[r2SCAN with HSE06 band edges] 4H-SiC [P63mc], interstitial Au (remark: a lower state may be missing; spin-orbit coupling matters here, and is left out; less sure for a partly filled d or f shell; a charge may not be stable; the host's gap may be too narrow): (+/0) thermodynamic transition level above the valence band edge = 2.35 eV, (+/0) thermodynamic transition level below the conduction band edge = 0.79 eV, (0/−) thermodynamic transition level above the valence band edge = 2.36 eV, (0/−) thermodynamic transition level below the conduction band edge = 0.78 eV
[HISS] monoclinic HfO2, Ir interstitial defect, net spin 1 μB at charge 0 and 0 μB at charge -1, in a metastable form at charge 0 (remark: one charge is never the lowest (negative U); this method missed its lab check): (0/−) thermodynamic transition level above the valence band edge = 4.17 eV, (0/−) thermodynamic transition level below the conduction band edge = 2.41 eV